Computed values

AlIn₂YN₄ (Cmmm, orthorhombic) | SevenNet-0 (machine-learned potential) | shear modulus (Hill average): 79.20 GPa | Young's modulus (Hill average): 208.4 GPa | Poisson's ratio (Hill average): 0.316 | longitudinal speed of sound in a polycrystal: 6.592 km/s | transverse speed of sound in a polycrystal: 3.420 km/s | elastic Debye temperature: 493.6 K
AlHf₂N MAX phase (P6₃/mmc, hexagonal) | PET-OMat-S (machine-learned potential) | shear modulus (Hill average): 97.98 GPa | Young's modulus (Hill average): 241.7 GPa | elastic constant C11: 277.2 GPa | elastic constant C12: 74.12 GPa | elastic constant C13: 100.0 GPa | elastic constant C33: 258.6 GPa